Computed values

| compound | symmetry | case | theory | remark | off-centre shift of cadmium relative to the lattice site [Å] |
|---|---|---|---|---|---|
| wurtzite OZn | P63mc | Cd_Zn, uncharged | r2SCAN | - | 0.00 |
| cubic TeZn | - | Cd_Zn, uncharged | r2SCAN | a lower structure may have been missed; this charge state may not be the stable one | 0.01 |